DFT results

[PBEsol] Hg2Mg [I4/mmm], (100) slab, 9.5 Å thick: mean nearest-neighbour (NN) spacing = 2.906 angstrom, separation of the film's two opposite outermost atomic planes = 7.749 angstrom, min. internuclear distance = 2.888 angstrom
[PBE] PdTe2 [P-3m1], (10-10) slab, 7.1 Å thick: mean nearest-neighbour (NN) spacing = 2.671 angstrom, separation of the film's two opposite outermost atomic planes = 5.522 angstrom, min. internuclear distance = 2.668 angstrom
[PBEsol] NiCoSi2 [P4/mmm], (110) slab, 7.8 Å thick: mean nearest-neighbour (NN) spacing = 2.330 angstrom, separation of the film's two opposite outermost atomic planes = 6.024 angstrom, min. internuclear distance = 2.249 angstrom
[PBEsol] SnSiO4 [Cmmm], (010) surface, 12.9 Å film: mean nearest-neighbour (NN) spacing = 1.847 angstrom, separation of the film's two opposite outermost atomic planes = 12.11 angstrom, min. internuclear distance = 1.746 angstrom
[PBE+D3(BJ)] NbWS2Se2 [Cm], sheet, 4 layers: mean nearest-neighbour (NN) spacing = 2.461 angstrom, vertical height h between the lowest and highest atoms = 21.42 angstrom, mean interlayer d-spacing = 6.043 angstrom
[PBE] Ta6C5Si [C2/m], (100) slab, 4.9 Å thick: mean nearest-neighbour (NN) spacing = 2.178 angstrom, separation of the film's two opposite outermost atomic planes = 3.141 angstrom, min. internuclear distance = 2.076 angstrom
[PBE+D3(BJ)] Bi3SbTe6 [Cm], sheet, 2 layers: mean nearest-neighbour (NN) spacing = 3.057 angstrom, vertical height h between the lowest and highest atoms = 17.66 angstrom, mean interlayer d-spacing = 10.13 angstrom
[PBEsol] MnP-type PdSi [Pnma], (100) slab, 11.1 Å thick: mean nearest-neighbour (NN) spacing = 2.411 angstrom, separation of the film's two opposite outermost atomic planes = 10.05 angstrom, min. internuclear distance = 2.365 angstrom